At the DFT-r2SCAN level, a (10-1)-oriented surface of monoclinic Na₅GaGe₂ (P2₁/m) shows a surface energy per unit area of 0.35 J m-2.
At the DFT-r2SCAN level, a (010)-oriented surface of orthorhombic YSn₂ (Cmcm) shows a surface energy per unit area of 0.95 J m-2.